Simulation summary

| compound | case | theory | remark | quadrupole coupling C_Q of ¹⁷O [MHz] |
|---|---|---|---|---|
| InGaZnO4 in a low-density amorphous state at 5.24 g/cm³ | O atom (bonded to 1 In, 1 Ga and 1 Zn at 1.80 to 2.10 Å), non-defective cell, melt-quench realization 3 | HSE06 on r2SCAN geometries | such values missed their lab check; a learned potential made the glass | 5.73 |